10-cation-layer rutile (P42/mnm) TiO2(001) slab in vacuum, p(2×2), both faces with 2 O replaced by 2 Cl apiece, per 84 Å² cell by r²SCAN on r²SCAN+rVV10 geometries (remark: not checked against measurements; these methods wrongly put other TiO2 phases below rutile) -> ΔE_f with respect to the bulk rutile (P42/mnm) phase and free HCl and H2O at 0 K 213.0 meV per cation